Simulation summary

compound	space group	case	functional	remark	result	measured
manganese(II) selenide (MnSe)	P63/mmc	biaxial ε_∥ = +0.5%, (10-10) plane	DFT-PBEsol	-	softest optical mode frequency at q = 0 (negative if unstable) 95.49 1/cm	-
NbMo	Cmmm	biaxial ε_∥ = +3%, (100) plane	DFT (r2SCAN)	-	softest optical mode frequency at q = 0 (negative if unstable) 186.3 1/cm	-
Cd3Zn3SSe5	P3m1	-	Stillinger-Weber (force field)	-	softest optical mode frequency at q = 0 (negative if unstable) 36.95 1/cm	-
Nb2CN	P4/mmm	-	PET-OMAD-S (machine-learned potential)	-	softest optical mode frequency at q = 0 (negative if unstable) -112.2 1/cm	-
HfSnO4	P-4m2	-	DFT-PBE	-	softest optical mode frequency at q = 0 (negative if unstable) 40.99 1/cm	-
Pb2Zn2SeTe3	Pmmm	-	MACE-MPA-0 (machine-learned potential)	-	softest optical mode frequency at q = 0 (negative if unstable) -90.05 1/cm	-
Ba2SnPbO6	Fm-3m	-2% biaxial strain in the (001) plane	DFT-PBE	-	softest optical mode frequency at q = 0 (negative if unstable) -149.8 1/cm	-
Sn2SbAuTe5	P3m1	-	SevenNet-l3i5 (machine-learned potential)	-	softest optical mode frequency at q = 0 (negative if unstable) -28.79 1/cm	-
calcite-type zinc carbonate	-	under 5 GPa	MACE-MPA-0 (machine-learned potential)	-	softest optical mode frequency at q = 0 (negative if unstable) 147.2 1/cm	-
MoMnNi2	P4/mmm	-	SevenNet-0 (machine-learned potential)	not the ground state; doubtful: it relaxed to a cell whose proportions differ from the given one's by over 8%	softest optical mode frequency at q = 0 (negative if unstable) 133.4 1/cm	-
cadmium telluride (CdTe)	-	+3.6% strain along [001], no Poisson relaxation	PBE+D3(BJ)	-	softest optical mode frequency at q = 0 (negative if unstable) 144.6 1/cm	-
Sb2Se2Te	R3m	+3% biaxial strain in the (0001) plane	PBE+D3(BJ)	-	softest optical mode frequency at q = 0 (negative if unstable) 49.36 1/cm	-
Ga3AlAs4	Amm2	under 2 GPa	GFN1-xTB (tight binding)	-	softest optical mode frequency at q = 0 (negative if unstable) 39.33 1/cm	-
TiSi2O6	C2	ε_biax = +2% in the (100) plane, all other strains zero	DFT (r2SCAN)	-	softest optical mode frequency at q = 0 (negative if unstable) 77.57 1/cm; mean high-frequency relative permittivity 2.710; n_∞ (orientational average) 1.646	-
Ni2CuSn	P-6m2	-	DFT-PBE	-	softest optical mode frequency at q = 0 (negative if unstable) 132.1 1/cm	-
Ag3Ni3Sn2	R3m	-	PET-OMat-S (machine-learned potential)	-	softest optical mode frequency at q = 0 (negative if unstable) 29.27 1/cm	-
Pb3SiS8	R-3m	-	PET-OMAD-S (machine-learned potential)	-	softest optical mode frequency at q = 0 (negative if unstable) 37.18 1/cm	-
Re3MoO12	P4/mmm	-	PET-MAD-S 1.6 (machine-learned potential)	-	softest optical mode frequency at q = 0 (negative if unstable) -74.94 1/cm	-
beta-indium monoselenide	-	-	PBE+D3(BJ)	-	softest optical mode frequency at q = 0 (negative if unstable) 17.92 1/cm	-
wurtzite magnesia	P63mc	uniaxial strain ∥ [0001]: +2.4%	rigid-ion Morse (force field)	-	softest optical mode frequency at q = 0 (negative if unstable) 148.2 1/cm	-
InGa3AlP5	R3m	-	PET-OMat-S (machine-learned potential)	-	softest optical mode frequency at q = 0 (negative if unstable) 46.94 1/cm	-
TaNb3VN5	Cm	-	PET-OMat-S (machine-learned potential)	-	softest optical mode frequency at q = 0 (negative if unstable) 135.3 1/cm	-
CuPt-ordered Ga2PAs	R3m	-	DFT-PBEsol	-	softest optical mode frequency at q = 0 (negative if unstable) 68.48 1/cm	-
low quartz (silicon dioxide)	-	ε_biax = +2% in the (0001) plane, all other strains zero	DFT-PBEsol	-	softest optical mode frequency at q = 0 (negative if unstable) 106.5 1/cm	-
B20 ruthenium monosilicide	-	-	DFT-PBEsol	-	softest optical mode frequency at q = 0 (negative if unstable) 163.9 1/cm	-
Bi3Sb	R3m	biaxial ε_∥ = +1%, (0001) plane	PBEsol+D3(BJ)	-	softest optical mode frequency at q = 0 (negative if unstable) 57.84 1/cm	-
TiMoN2	Pmm2	-	DFT (r2SCAN)	-	softest optical mode frequency at q = 0 (negative if unstable) 256.7 1/cm	-
calcite-type magnesium carbonate	-	uniaxial strain ∥ [11-20]: +1.2%	DFT-PBE	-	softest optical mode frequency at q = 0 (negative if unstable) 200.3 1/cm; mean high-frequency relative permittivity 2.740; n_∞ (orientational average) 1.655	unstrained MgCO3 (magnesite, R-3c): refractive index 1.65 (at 589 nm, mean of the principal indices)
ThCr2Si2-type BaCu2S2	-	uniaxial strain ∥ [100]: -2%	PBE+D3	-	softest optical mode frequency at q = 0 (negative if unstable) 71.97 1/cm	-
TaNbC2	Cm	-	MACE-MPA-0 (machine-learned potential)	-	softest optical mode frequency at q = 0 (negative if unstable) 102.3 1/cm	-
K2MgH4	I4/mmm	biaxial ε_∥ = +3.6%, (001) plane	AM05	-	softest optical mode frequency at q = 0 (negative if unstable) 98.23 1/cm; mean high-frequency relative permittivity 3.208; n_∞ (orientational average) 1.791; optical birefringence (extraordinary minus ordinary) -0.060	-
HfO2	P42/nmc	-2% biaxial strain in the (001) plane	CHGNet 0.3.0 (machine-learned potential)	-	softest optical mode frequency at q = 0 (negative if unstable) -94.18 1/cm	-